At the HSE06 ΔSCF on r2SCAN+rVV10 geometries level, a C atom (bonded to 2 C and N) of intact adsorbed aniline on aminated monoclinic HfO2(001), with 3.8 bridging NH2 and 3.8 bridging OH per nm² (coverage 0.95 per nm²) (remark: not checked against measurements; the surface is metastable, as it has a lower form) shows a C 1s core-level shift (CLS) referenced to C bonded to N and 2 C atoms in gas-phase PhNH2 of -0.67 eV.
At the PBEsol ΔSCF on r2SCAN+rVV10 geometries level, a C atom (bonded to O and Co; C-O 1.18 Å, C-Co 1.67 Å) of intact adsorbed CoCp(CO)2 on amorphous Al2O3 surface at a coverage of 7.2 F atoms per nm² (adsorbate coverage of 0.90 per nm²) (remark: not checked against measurements; one small patch, and a learned potential made the glass; the surface is metastable, as it has a lower form; a bond of the surface opens) shows a core-level C 1s binding-energy shift (relative to C bonded to O and Co in gaseous CoCp(CO)2) of 0.60 eV.
At the PBEsol ΔSCF on r2SCAN+rVV10 geometries level, a C atom (in C8H23HfN4; bonded to 3 H and C; one of 2 alike) of the adsorbed product of the step O-Hf(NEtMe)3* + Me2NNH2 → O-Hf(NEtMe)2(NHNMe2)* + HNEtMe (earlier: Hf(NEtMe)4 binds at O-H and loses NEtMe as HNEtMe) on (101)-oriented α-cristobalite SiO2 with a single-silanol surface concentration of 4.9 × 10¹⁴ cm⁻² (adsorbate coverage of 0.61 per nm²) (remark: not checked against measurements; the product may have lower forms) shows a BE(C 1s) − BE(C 1s of C bonded to 3 H and one C in Hf(NEtMe)4 gas) of -0.45 eV.
According to PBEsol ΔSCF on HSE06 geometries, a C atom (bonded to 1 H at 1.11 Å and 3 Si at 1.82 to 1.86 Å; bonded to the added H; 1.4 Å into the 4H-SiC from the interface at the Si face (0001) of 4H-SiC) at a regular C-C bond with added H (charge 0; spin moment 1 μB; 1.0 Å into the 4H-SiC from the interface at the Si face (0001) of 4H-SiC) in a stack of model 4 of the polar SiO2/4H-SiC interfaces (remark: atoms' shifts narrowly missed their lab check; one small model of the interface; the mean of any spin-split line; the passivant doesn't stay bonded at the defect; the named bond stays whole, and another breaks) has a C 1s chemical shift relative to the same atom in the absence of the defect of -0.98 eV.
At the PBEsol ΔSCF on r2SCAN+rVV10 geometries level, a C atom (in C4MoO4; bonded to O and Mo; one of 3 alike) of reacted Mo(CO)6 (split into C4MoO4 (on Ir) and 2 × CO (on Ir)) on bare Ir(111) (coverage 0.98 per nm²) (remark: not checked against measurements; other products may be lower) shows a chemical shift ΔE_b of the C 1s photoelectron line after adding the work function of the surface without adsorbates, taking C attached to O and Mo in gas-phase Mo hexacarbonyl as zero of -2.15 eV.
According to r2SCAN ΔSCF on r2SCAN+rVV10 geometries, a C atom (in C2H5; bonded to 2 H and C, and to 2 Ru of the surface) of reacted GaEt3 (split into C2H5Ga (on Ru) and 2 × C2H5 (on Ru)) on clean Ru(0001) surface (adsorbate coverage of 0.99 per nm²) (remark: not checked against measurements; other products may be lower) has a core-level C 1s binding-energy shift (relative to C bonded to 2 H, C and Ga in gaseous GaEt3, after adding the adsorbate-free surface's work function) of -0.39 eV, an initial-state part of the C 1s shift (relative to C bonded to 2 H, C and Ga in gaseous GaEt3, after adding the adsorbate-free surface's work function) of 2.49 eV and a final-state (screening) part of the C 1s shift (relative to C bonded to 2 H, C and Ga in gaseous GaEt3, after adding the adsorbate-free surface's work function) of -2.88 eV.
At the r2SCAN ΔSCF on r2SCAN+rVV10 geometries level, a C atom (in CH3; bonded to 3 H, and to 3 Mo of the surface) of reacted HfCp2Me2 (split into C11H13Hf (on Mo) and CH3 (on Mo)) on bare Mo(110) (coverage 0.89 per nm²) (remark: not checked against measurements; other products may be lower) shows a core-level C 1s binding-energy shift (relative to C bonded to 3 H and Hf in gaseous HfCp2Me2, after adding the adsorbate-free surface's work function) of 0.50 eV, an initial-state part of the C 1s shift (relative to C bonded to 3 H and Hf in gaseous HfCp2Me2, after adding the adsorbate-free surface's work function) of 3.16 eV and a final-state (screening) part of the C 1s shift (relative to C bonded to 3 H and Hf in gaseous HfCp2Me2, after adding the adsorbate-free surface's work function) of -2.66 eV.
At the PBEsol ΔSCF on r2SCAN+rVV10 geometries level, a C atom (in C9H10O2Ru; bonded to H, 2 C and Ru; one of 5 alike) of reacted RuCpEt(CO)2 (inserted into a surface Si-N bond) on amorphous Si3N4 bearing 4.3 NH2 groups and 4.3 NH groups per square nanometer (adsorbate coverage of 0.86 per nm²) (remark: not checked against measurements; one small patch, and a learned potential made the glass; the surface is metastable, as it has a lower form; other products may be lower) shows a core-level C 1s binding-energy shift (relative to C bonded to H, 2 C and Ru in gaseous RuCpEt(CO)2) of -2.26 eV.